First-principles data

HSE06 gives a (110) slab of AgIn₂Sn₂ (space group I4mm, No. 107) (11.5 Å thick layer) (remark: doubtful: it includes the strain energy of another functional's geometry) a surface formation energy of 0.37 J/m².

BEEF-vdW predicts that a (100) slab of In₃Ga₂AsSb₄ (space group Imm2, No. 44) (6.7 Å thick layer) has a theoretical minimum direct band gap of 0.218 eV.

PBEsol gives a selenium atom occupying a sulfur lattice site in AgHS (space group Ama2, No. 40) (1-in-8 replacement) (remark: doubtful: it relaxed to a cell whose proportions differ from the given one's by over 8%) a theoretical maximum gap around the Fermi energy of 0.954 eV and a theoretical HOMO-LUMO gap of 0.954 eV.

PBEsol+DMFT predicts that a (100) slab of FeRhNi₂ (space group I4/mmm, No. 139) (5.3 Å thick layer) has a largest local d moment surviving at long times in the paramagnet of 2.832 Bohr magnetons and a max. instantaneous d moment of 2.957 Bohr magnetons.